Crystal & Symmetry & System & Method & Remark & Result & measured \\
\hline
Pt3Rh7Sn2 & P-3m1 & - & r2SCAN & - & average volume per atom 15.1 A^3/atom & - \\
(210)-oriented CrMnSi2 surface & P2_1 & - & r²SCAN+rVV10 & - & γ_surf 2.30 J m⁻² & - \\
AsLaLi6Sb2 & R3m & - & r²SCAN+rVV10 & - & modulus of rigidity (G) 34 GPa; Young's modulus 81 GPa & - \\
Dy3Ga3O12Sc2 & I4_1/acd & - & HSE06 & 4f levels left out & computed minimum direct band gap 5.57 eV; computed band gap in the presence of spin-orbit coupling 5.56 eV & - \\
Bi6Br8Cu2O8Th & I4/mmm & - & HSE06+D3 & - & ΔEf -1.38 eV atom⁻¹ & - \\
Tc2Th & P6_3/mmc & - & r2SCAN & - & D_calc 12.26 g/cm³; decomposition energy (negative if stable) -9 meV per atom; cohesion energy 6.28 eV atom⁻¹; DOS at the Fermi level 0.72 per eV per atom & - \\
Co6F16NaY & I422 & - & r²SCAN+U & - & D_calc 4.69 g/cm³; decomposition energy (negative if stable) 69 meV per atom & - \\
GaAsO4 (gallium orthoarsenate) & P2_1/c & - & r²SCAN+rVV10 & - & modulus of rigidity (G) 133 GPa; Young's modulus 334 GPa & - \\
AgAlGa4Ti2 & P4/mmm & - & r2SCAN & - & ΔEf -0.34 eV atom⁻¹ & - \\
SnPO4 & P21/c & - & r2SCAN & - & computed band-gap energy 4.02 eV & - \\
(101)-oriented Al3O6V surface & C2 & - & r²SCAN+U & - & ionization energy 4.70 eV & - \\
AlFe3Rh2 & Cmmm & - & r2SCAN & - & total magnetic moment per atom 1.63 Bohr magnetons per atom & - \\
Cs7Zn12InSe16 & P1 & (1-10) surface & r²SCAN+rVV10 & - & γ_surf 0.43 J m⁻² & - \\
(401)-oriented Al7Ti3 surface & C2/m & - & r2SCAN & - & WF 4.44 eV & - \\
B2C6Ta7 & P-3m1 & H_i & revTPSS & in a cell of 45 atoms & binding energy Eb of one inserted H atom -1.87 eV; volume change on inserting one H atom 2.7 Å^3 & - \\
(301)-oriented Ba4Mg2MnMo2O18Sr2Ti surface & Immm & - & r²SCAN+U & with the H2O split & adsorption energy (E_ads) of H2O -2.84 eV & - \\
In2Te4Ti & I-4 & - & r²SCAN+rVV10 & - & total magnetic moment per atom 0.00 Bohr magnetons per atom & - \\
B4MoRh & Pmma & - & r2SCAN & - & total magnetic moment per atom 0.00 Bohr magnetons per atom & - \\
Y2SeS2 & Immm & - & r²SCAN+rVV10 & - & ΔEf -2.34 eV atom⁻¹ & - \\
CaMoO4 (calcium molybdenum oxide) & I4_1/amd & - & r2SCAN & - & D_calc 3.72 g/cm³; decomposition energy (negative if stable) 43 meV per atom; cohesion energy 5.89 eV atom⁻¹ & CaMoO4 (powellite, I41/a): density = 4.23 g/cm³ (specific gravity of mineral) \\
GaIn2N3 & Cm & O_N & a hydrogen-like model (on r²SCAN's band mass) & a hydrogen-like estimate & defect donor level below the conduction band edge 0.01 eV; energy separation between the deepest defect level and the nearest band edge 0.01 eV & - \\
Al25N27Y2 & P3m1 & - & r2SCAN & - & modulus of rigidity (G) 124 GPa; Young's modulus 309 GPa & - \\
BIr3Sc & Pm-3m & - & r2SCAN & - & bulk modulus K 257 GPa & - \\
(110)-oriented GdLiN4Si2 surface & I-4 & - & r2SCAN & may be polar & γ_surf 2.14 J m⁻² & - \\